DFT results

Calculations on AuZr2(100) [I4/mmm, tetragonal] (9.9 Å thin film) with PET-MAD-S 1.6 (machine-learned potential) yield a surface energy of 1.98 J/m².